compound  case  theory  remark  result
Ga dangling bond (backed by three N) with added OH near the interface of SiO2 on the polar faces of GaN  interface 1 (SiO2 on Ga-polar GaN(0001)), 0.7 Å into the GaN  r²SCAN  one site in one model; a lower structure may be missing; the passivant also bonds to other atoms; the defect moves or rebonds away from this site; the same calculation in HSE06 missed its lab check  +2/0 trap level above the GaN valence band edge 1.48 eV
H interstitial near the Al2O3/GaN(0001) interface  a-Al2O3 on Ga-face GaN(0001), interface 1, 0.6 Å into the a-Al2O3, 1 O neighbours for q = +1, 1 Al for q = -1  HSE06  one site in one model; one charge is only metastable; its depth differs with its charge; this method missed its lab check  +1/0 trap level above the GaN valence band edge 4.89 eV; E_C − E_t (+1/0, GaN) -1.68 eV; defect level (+1/0) above E_V of a-Al2O3 5.38 eV; E_C − E_t (+1/0, a-Al2O3) 0.05 eV